## CaAgCl₃ (No. 12)
r²SCAN + SOC results
r2SCAN gap with the coupling: 3.64 eV

## SrCuSbTe₃ (No. 11)
r²SCAN + SOC results
r2SCAN gap with the coupling: 0.45 eV

## Li₄SnGeO₆ (No. 5)
r²SCAN + SOC results
r2SCAN gap with the coupling: 4.54 eV

## CaBeB₁₄ (No. 74)
r²SCAN + SOC results
r2SCAN gap with the coupling: 0.91 eV

## CaLaAgF₆ (No. 143)
r²SCAN + SOC results
r2SCAN gap with the coupling: 3.84 eV

## C5H6ClNO5 (P-1)
r²SCAN + SOC results
r2SCAN gap with the coupling: 3.20 eV

## C₇H₆N₄O₂ (No. 14)
r²SCAN + SOC results
r2SCAN gap with the coupling: 2.49 eV

## strontium azide (Sr(N₃)₂) (No. 70)
r²SCAN + SOC results
r2SCAN gap with the coupling: 4.12 eV